When monoclinic KAuTe$_4$ in P2/c is calculated with r2SCAN+rVV10, the shear modulus μ is 5 GPa and the E-modulus is 14 GPa.
We ran r²SCAN on hexagonal LuAuCd in P-62m and found that its shear modulus μ is 24 GPa and its E-modulus is 65 GPa.
When orthorhombic Nb$_3$B$_2$H$_3$ in Pmmn is calculated with r²SCAN, the shear modulus μ is 115 GPa and the E-modulus is 296 GPa.
When orthorhombic Pd$_2$Au$_2$PbSb$_3$ in Imm2 is calculated with r²SCAN, the shear modulus μ is 24 GPa and the E-modulus is 66 GPa.
When cubic Cs$_2$NiFe(CN)$_6$ in Fm-3m is calculated with r2SCAN+rVV10, the shear modulus μ is 20 GPa and the E-modulus is 56 GPa.
We ran r²SCAN on rhombohedral W$_2$Ni$_3$Si in R-3m and found that its shear modulus μ is 162.4 GPa and its E-modulus is 411 GPa.
When hexagonal NbBeB in P6$_3$/mmc is calculated with GGA-PBE, the shear modulus μ is 210.3 GPa and the E-modulus is 482 GPa.
When EuHgPb in P63mc is calculated with r2SCAN+rVV10, the shear modulus μ is 26.3 GPa and the E-modulus is 67 GPa.